Within rev-vdW-DF2//r²SCAN+rVV10, the reaction HF(g) → HF(surface, split or whole) on fluorinated monoclinic ZrO2(001), with 7.5 bridging F per nm², after adsorbing 5.6 HF per nm² (1.07 nm² cell) (remark: not checked against measurements; a rebuilt layer, which a real surface needn't reach) is found to have a mean differential reaction energy over the range from zero to this coverage of -1.29 eV and an average reaction energy from 3.7 per nm² to this coverage of -1.13 eV.

initially bare Ni(100), after adsorbing 8.3 N per nm² (0.96 nm² cell) was studied in r²SCAN+rVV10 (remark: its electronic state is in doubt; this method missed its lab check on level shifts), where its work function (WF) equals 5.32 eV and its work function shift with respect to the unmodified surface equals 0.27 eV.

Within PBEsol on HSE06 geometries, the (Al_{Hf}–F_{O}) defect complex in baddeleyite-type HfO₂ (charge +1, spin 1/2, on the O site with 3 Hf at a mean 2.08 Å, about C1 symmetry, nucleus: Hf with 7 O at 2.04 to 2.21 Å, 2.21 Å from the atom with the most spin) (remark: a lower, rearranged state exists) is found to have a ∫(ρ↑ − ρ↓) dV over the atom's Voronoi cell of -0.007 electrons.

the gas-phase ion-pair formation e⁻ + SbCl2(OMe) → SbCl(OMe)⁺ + Cl⁻ + e⁻ was studied in r²SCAN-D4//ωB97X-D3(BJ) (remark: not checked against measurements), where its thermochemical threshold E_th(0 K) equals 7.60 eV.

the aqueous cleavage of the Si-O bond of Si(SiH3)3-OH (a cluster model of silicon) by F⁻ (3 further explicit waters, etchant at 1 mol/L, associative path) was studied in LC-ωPBE-D3(BJ)/SMD//B3LYP-D4 (remark: this method missed its lab check), where its Gibbs free energy of the reactant complex relative to the separated reactants at 25 °C equals 21.9 kJ mol⁻¹, its Gibbs free energy of the first transition state (Si-F bond formation) relative to the separated reactants at 25 °C equals 55.1 kJ mol⁻¹, its ΔG(separated reactants → intermediate adduct) at 25 °C equals 48.4 kJ mol⁻¹, its Gibbs free energy of TS2 (Si–O bond cleavage with 2 H transfers) relative to the separated reactants at 25 °C equals 87.4 kJ mol⁻¹ and its G_rel of the product complex (25 °C, reference: infinitely separated reactants) equals 50.3 kJ mol⁻¹.

Within HSE06, the point defect Siᵢ in diamond cubic Si in #227 (charge -1, spin 1/2, about C2v symmetry, nucleus: Si with 4 Si at 2.35 to 2.36 Å, 6.72 Å from the atom with the most spin, mean of 4 alike) (remark: probably depends on the cell's size; sensitive to the k-mesh) is found to have a ∫(ρ↑ − ρ↓) dV over the atom's Voronoi cell of 0.006 electrons, a l = 0 projected spin population in the atom's PAW sphere of 0.001 electrons and a d contribution to the site's PAW-sphere spin magnetisation of 0.001 electrons.

Within HSE06, the (O_{C}–Va_{Si}) defect complex in 4H-SiC (4H polytype, charge +1, spin 3/2, on the hexagonal site of C and the quasi-cubic site of Si, about Cs symmetry, nucleus: O with 3 Si at 1.84 Å, part of the defect, 3.52 Å from the atom with the most spin) (remark: a state with opposed spins is lower; not HSE06's ground state) is found to have a principal component of A(¹⁷O) with the smallest absolute value of -0.22 MHz, an oxygen-17 hyperfine interaction tensor eigenvalue with the middle absolute value of -0.34 MHz, a largest-magnitude principal value of the ¹⁷O hyperfine tensor of -2.38 MHz and a core-polarisation term of the isotropic ¹⁷O HFCC of 0.60 MHz.

Within transition-state theory on optB88-vdW//r²SCAN+rVV10, bis(2,4-dimethylpentadienyl)ruthenium adsorbed on a full inhibitor layer of aniline (bound by aniline → C6H6N* + ½ H2; 1.9 per nm²), less one molecule per cell, on clean Ru(0001) (1.57 nm² cell, gas at 10 Pa) (remark: not checked against measurements; with estimated vibrations) is found to have a log₁₀ of the equilibrium fractional surface coverage of the undissociated molecule at 250 °C, reactions excluded of 0.0.

Within r²SCAN on HSE06 geometries, the point defect Ptᵢ in beta-Si₃N₄ in #176 (charge -1, spin 1/2, about C3h symmetry, nucleus: Pt with 9 N at 2.55 to 2.93 Å and 3 Si at 2.58 Å, part of the defect and with the most spin) (remark: transition-metal guests' couplings missed their lab check; this charge is never the stable one; much of the isotropic part may be the PAW potential's error; the orbital term is left out, and may be large; in a test radical the isotropic part was over 25% off the all-electron value) is found to have an A_iso(¹⁹⁵Pt) of 26729 MHz.

A Zn atom (bonded to 4 O at 1.93 to 2.18 Å) in amorphous Ga-Zn mixed oxide with a molar Ga-to-Zn ratio of 1:2 (defect-free, quenched sample 2) was studied in r²SCAN (remark: such values missed their lab check; a learned potential made the glass), where its C_Q(⁶⁷Zn) equals 24.8 MHz and its η_Q equals 0.39.

gaseous B(CF3)3⁻ (doublet, anion of: tris(trifluoromethyl)borane) was studied in ωB97X-D3(BJ), where its Hirshfeld charge on B equals -0.12 e, its Hirshfeld charge on each trifluoromethyl ligand equals -0.29 e, its Hirshfeld atomic spin population of boron equals 0.57 and its Hirshfeld spin population on each trifluoromethyl ligand equals 0.14.

Within CCSD(T)//ωB97X-D3(BJ), the gas-phase dissociative ionization e⁻ + Ru(PMe3) → Ru⁺ + PMe3 + 2 e⁻ (remark: not checked against measurements; a large triples correction; an atom's spin-orbit lowering may be too small) is found to have a thermochemical threshold E_th(0 K) of 8.83 eV.